Within DFT-HSE06, the magnesium-vacancy pair ($\mathrm{Mg_{Al}}$–$\mathrm{Va_{Al}}$) in rhombohedral perovskite lanthanum aluminate (remark: a level of Mg_Al–v_Al may be missing) is found to have a charge-state transition level (-4/-2) referenced to the VBM of 1.52 eV and a charge-state transition level (-4/-2) under the CBM of 3.94 eV.